Cu3O5Sr2 [Immm, orthorhombic] / r²SCAN / mean atomic volume 12 Å³ per atom